Sc3Zn4Al2 (space group C2/m), (001) surface, 21.8 Å film by PBEsol -> work function Φ 3.9 eV
Mg6Pt2Ag (10-10) surface (space group P-3m1), 8.0 Å film by PBEsol -> work function Φ 3.8 eV
Ru4CuAl5, (110) film, about 9 Å thick ({310} on the underlying cubic axes), with Ni for the outermost Ru by LDA -> work function Φ 4.5 eV
SnSi6C (space group Cm), (010) surface, 9.1 Å film by r2SCAN -> work function Φ 4.8 eV
Na6CdGe2 (space group C2/m), (010) surface, 10.4 Å film by r2SCAN+SOC (remark: doubtful) -> work function Φ 3.1 eV
HfTaC2 (110) surface (space group P4/nmm), 11.3 Å film by PBEsol -> work function Φ 3.6 eV
ZrTi4Fe5 (space group P4/mmm), (110) surface, 8.4 Å film by PBEsol -> work function Φ 4.4 eV
RuIrNi2Al4 (11-20) surface (space group R-3m), 10.4 Å film by HISS -> work function Φ 5.0 eV